Calculated properties

formula  space group  system  method  remark  result
Mn5Pb  Cmmm  -  DFT (PBEsol)  -  bulk modulus B 182 GPa
CoPtSi2  Pmc21  -  vdW-DF-cx  -  atomic volume 13.3 Å^3/atom
W2Pt3  I4/mmm  -  PBEsol+SOC  -  calculated Eg 0.00 eV
NaCa2AsO  P4/mmm  lattice fixed to that of NaCa2SbO  HSE06 hybrid DFT  -  calculated Eg 1.79 eV
Zn4S2SeTe  C2/m  -  r2SCAN meta-GGA  -  D_calc 5.829 g/cc; average nearest-neighbour interatomic distance 2.527 Å; lattice parameter along the a axis 12.50 Å; b 3.676 Å; length of lattice vector c 6.682 Å; β angle of the conventional unit cell 99.08 °
Fr2CsK3I6  C2/m  -  DFT (PBEsol)  -  static k value 5.7
MgCu2In2S5  Cm  -  PET-OMAD-S+D3(BJ) (machine-learned potential)  -  atomic volume 20.5 Å^3/atom
ZrMo3CN  Imm2  -  SevenNet-0 (machine-learned potential)  -  VRH shear modulus G 109.2 GPa; Young's modulus E in the Hill approximation 286.4 GPa; isotropic Poisson ratio (VRH) 0.312; longitudinal wave velocity of the polycrystalline aggregate 6.889 km s⁻¹; vt (polycrystal) 3.604 km s⁻¹; θD from the mean sound velocity 506.1 K
Lu2Se3  R-3c  -  MS2  doubtful: it includes the strain energy of another functional's geometry  heat of formation -1.85 eV/atom
TiPd2Zn3  P4mm  -  HSE06 hybrid DFT  -  mean density of states in a window of roughly ±0.2 eV centred on EF 0.338 states/eV per atom; spin polarization around the Fermi energy 19.49 %; maximum site-projected spin moment 0.801 μB
Sr5MgO6  C2/m  ε_biax = +3% in the (100) plane  DFT-LDA  -  atomic volume 15.8 Å^3/atom
Co3NiSi8  Pm-3m  ε_biax = +3% in the (110) plane  HSE06 hybrid DFT  -  mean density of states in a window of roughly ±0.4 eV centred on EF 0.243 states/eV per atom; E(ε) − E(0) 17.09 meV per atom; avg. in-plane stress (+ = tension) 7.357 GPa
CdHgS2  C2  +1.2% biaxial strain in the (010) plane  r2SCAN meta-GGA  -  E(ε) − E(0) 1.469 meV per atom; avg. in-plane stress (+ = tension) 0.859 GPa
K2N2Cl  C2/m  -  r2SCAN meta-GGA  -  lattice parameter along the a axis 7.500 Å; b 4.232 Å; length of lattice vector c 8.012 Å; D_calc 2.005 g/cc; average nearest-neighbour interatomic distance 2.184 Å; mean interatomic distance between potassium and its 8 nearest neighbouring atoms 3.011 Å
α-Li3BN2  -  at 10 GPa  DFT (PBEsol)  -  frequency of the lowest Γ-point optical mode (negative values denote imaginary frequencies) 119.0 cm⁻¹
Sn3Pb5O12  P1  ε_biax = +1% in the (001) plane, all other strains zero  r2SCAN meta-GGA  doubtful  static k value 23.9